Computed values

Crystal, Space group, Case, Functional, Volume [Å³/atom]
Ni3CoV4Si4, Pmm2, P = 4 GPa, DFT-HSE06, 13.0